Simulation summary

1. Zr12In3Ga in P4/mmm, neutral Zr vacancy (site 2 of 5), 32-atom cell, from the pure elements: GGA-PBEsol formation enthalpy 1.63 eV
2. triclinic Y4Zr3O12 (yttrium zirconium oxide) in P-1, tantalum incorporated on the zirconium sublattice (site 2 of 2), 1 out of 6: GGA-PBEsol cell spin magnetic moment 1 μB, largest local spin magnetic moment μ_spin 0.255 μB
3. Ti2C in P-3m1: GGA-PBEsol average volume per atom 12.9 Å3/atom
4. tetragonal Rb2TeCl2Br4 in I4/m: PET-OMAD-S (machine-learned potential) enthalpy of formation -1.22 eV per atom